Calculated properties

* monoclinic K₄HCl₂F (#10): r2SCAN+rVV10 electron band mass 1.00 m_0
* monoclinic CrBrCl (#8): r2SCAN+U+rVV10 electron band mass 1.80 m_0
* monoclinic CsNaTlBr₃ (#11): r2SCAN+rVV10 electron band mass 0.93 m_0
* rhombohedral FrSeF₆ (#166): DFT (r2SCAN) electron band mass 6.80 m_0
* monoclinic C₈H₂₄Cl₂N₂Si₄ (#14): r2SCAN+rVV10 electron band mass 0.56 m_0
* trigonal KNaUBr₆ (#163): r2SCAN+U electron band mass 39.00 m_0
* C8H8F6N2O4S2 (Cc): r2SCAN+rVV10 electron band mass 5.40 m_0
* trigonal AgInGa₂Br₈ (#147): r2SCAN+rVV10 electron band mass 0.43 m_0
* monoclinic Na₂AgF₄ (#14): DFT (r2SCAN) electron band mass 28.00 m_0
* C7H7NO3 (P-1): r2SCAN+rVV10 electron band mass 2.60 m_0
* orthorhombic SnGeTe₂ (#62): r2SCAN+rVV10 electron band mass 0.37 m_0
* monoclinic Ca₂PCl (#15): r2SCAN+rVV10 electron band mass 0.47 m_0